First-principles data

Hf14 Si9 Sr1 (P1, #1), well-separated dopants
functional: SevenNet-l3i5 (machine-learned potential)
pairwise interaction energy ΔE_int (positive = repulsive): 0.902 eV

Cu1 Pt4 Rh5 Ru10 (P3m1, #156), well-separated dopants
functional: PET-OMat-S (machine-learned potential)
pairwise interaction energy ΔE_int (positive = repulsive): 0.029 eV

In4Al7GeAs10Sb2 (Pm), close pair
functional: PBEsol
remark: doubtful
pairwise interaction energy ΔE_int (positive = repulsive): -0.142 eV

Cr1 Mg5 O18 Si6 (P-1, #2), middle impurity pair
functional: PBEsol
remark: doubtful: the cells may differ in a second way, such as a distortion that only some of them made, so their differences needn't come from the stated change
pairwise interaction energy ΔE_int (positive = repulsive): -0.059 eV

Ga5 Ge1 In2 P2 Sb6 (Cm, #8), middle impurity pair
functional: vdW-DF-C09
remark: doubtful: it includes the strain energy of another functional's geometry
pairwise interaction energy ΔE_int (positive = repulsive): -0.228 eV

Bi10 O12 Se9 Sn2 (Cm, #8), well-separated dopants
functional: PBEsol
remark: doubtful: the cells may differ in a second way, such as a distortion that only some of them made, so their differences needn't come from the stated change
pairwise interaction energy ΔE_int (positive = repulsive): -0.363 eV

Cd4P7Te (P1), middle pair
functional: r2SCAN
pairwise interaction energy ΔE_int (positive = repulsive): -0.921 eV

Ca2La2Ag8Si7Ge (Cm), middle pair
functional: PET-OMAD-S (machine-learned potential)
pairwise interaction energy ΔE_int (positive = repulsive): 0.046 eV

In4 O9 P1 Zn4 (Cm, #8), well-separated dopants
functional: PBEsol
remark: doubtful: the reference from which the result counts may be unsound
pairwise interaction energy ΔE_int (positive = repulsive): -0.757 eV

Bi6S11I (Cm), far pair
functional: PBEsol+D3(BJ)
remark: doubtful: it includes the strain energy of another functional's geometry
pairwise interaction energy ΔE_int (positive = repulsive): -0.399 eV

I1 Mg2 Pb4 Se5 (P3m1, #156), well-separated dopants
functional: TM
remark: doubtful: it includes the strain energy of another functional's geometry
pairwise interaction energy ΔE_int (positive = repulsive): 0.628 eV

Cu1 Zn7 Zr8 (I4/mmm, #139), dopants close together
functional: PBEsol
remark: doubtful
pairwise interaction energy ΔE_int (positive = repulsive): 0.005 eV

Co2 Fe8 Ni5 Pt1 (I-42m, #121), middle impurity pair
functional: r2SCAN+rVV10
remark: doubtful: it includes the strain energy of another functional's geometry
pairwise interaction energy ΔE_int (positive = repulsive): -0.088 eV

B18 Ga1 Sc8 (C2/m, #12), dopants close together
functional: PET-OMAD-S (machine-learned potential)
pairwise interaction energy ΔE_int (positive = repulsive): 0.065 eV

Ca4 Ir4 O13 S1 (C2, #5), well-separated dopants
functional: HSE06
remark: doubtful: it includes the strain energy of another functional's geometry
pairwise interaction energy ΔE_int (positive = repulsive): 0.091 eV

As5 In7 Sb3 Ti1 (Cm, #8), dopants close together
functional: HSE06
remark: doubtful: it includes the strain energy of another functional's geometry
pairwise interaction energy ΔE_int (positive = repulsive): 0.033 eV